Computed values

The reaction O-Mn(EtCp)* + H2O + H2O → O-Mn(OH)* + EtCpH + H2O (co-reactant's ligand exchange; following O-H* + Mn(EtCp)2 → O-Mn(EtCp)* + EtCpH; the grafted Mn is bonded to one O and one OH of the surface) on OH-terminated α-cristobalite SiO2(101), 4.9 single SiOH/nm² (in-plane supercell area 1.63 nm²) was studied in ωB97M-V//r²SCAN+rVV10 (remark: not checked against measurements), where its co-adsorption energy of both molecules before reaction (negative if bound) equals -1.68 eV, its reaction energy (from the separated reactants to the separated products) equals 0.31 eV, its reaction energy (from the separated reactants to the adsorbed products, before desorption) equals -1.47 eV and its desorption energy of both gaseous products equals 1.78 eV.